O vacancy near the amorphous La2O3/amorphous SiO2 interface, a-La2O3 side, 1.8 Å from interface 1, site with 4 La nearest neighbors by hybrid DFT (HSE06) (remark: one site in one model; the glass itself may hold the carrier; the defect moves or rebonds away from this site; not converged with the cell's size; a lower structure may be missing; this method missed its lab check) -> thermodynamic transition level ε(+2/0) relative to the valence band maximum of amorphous La2O3 4.35 eV, Ec − E(+2/0), amorphous La2O3 0.38 eV, thermodynamic transition level ε(+2/0) relative to the valence band maximum of amorphous SiO2 6.43 eV, Ec − E(+2/0), amorphous SiO2 1.04 eV
V_O–N complex near the a-La2O3/a-HfO2 interface, 0.5 angstroms inside the HfO2 (amorphous) from interface 1 by TASK (remark: one site in one model; a metastable level in HSE06; includes a wider rearrangement of the stack; the same calculation in HSE06 missed its lab check) -> thermodynamic transition level ε(+3/+2) relative to the valence band maximum of amorphous La2O3 0.94 eV, thermodynamic transition level ε(+2/+1) relative to the valence band maximum of amorphous La2O3 0.56 eV, thermodynamic transition level ε(+1/0) relative to the valence band maximum of amorphous La2O3 1.17 eV